Within GGA-PBEsol, NiBaF6 (R-3m) ((0001) plane strained biaxially by +4.5%) (remark: doubtful) is found to have a hole effective mass (harmonic mean over directions) of 6.437 m0.

GaCuSi2O6 (R3) (biaxially strained by +2% in the (0001) plane, cell otherwise fixed) was studied in rSCAN (remark: doubtful), where its hole effective mass (harmonic mean over directions) equals 4.468 m0.

Within GGA-PBEsol, YbTlBr3 (Pm-3m) (remark: doubtful) is found to have a hole effective mass (harmonic mean over directions) of 1.362 m0.

Within DFT-LDA, GaB3N4 (Imm2) (pressure: 6 GPa) (remark: doubtful) is found to have a hole effective mass (harmonic mean over directions) of 0.765 m0.